First-principles data

Crystal	Case	Functional	Remark	Shortest Rh–Rh bond [angstrom]	Length of the longest rhodium–rhodium bond [angstrom]	Rh–S bond length to the adsorbate [angstrom]
bare Rh(111)	surface Rh atom (bonded to 9 Rh, and to S of the adsorbate; 0.1 Å above the adsorbate-free surface's top heavy atom; one of 2 alike) beside intact adsorbed MeSH, coverage 1.01 per nm²	r2SCAN+rVV10	at best metastable, as a reacted form is lower	2.65	2.76	2.24